1. NdOCl(001) (P4/nmm)/ZrO2(001) (P4_2/nmc) interface: r2SCAN+rVV10 with HSE06 band edges (remark: 4f levels left out) valence band offset (film relative to the substrate) 0.618 eV, conduction band offset (film relative to the substrate) 0.865 eV
2. CdS(100) (F-43m)/YCuO2(11-20) (P6_3/mmc) interface: r2SCAN+rVV10 with HSE06 band edges valence band offset (film relative to the substrate) 0.0343 eV, conduction band offset (film relative to the substrate) -1.78 eV